Calculated properties

1. InGa3N2As2 (R3m), (11-20) surface, 7.2 Å film: HSE12s+SOC ionization potential 5.21 eV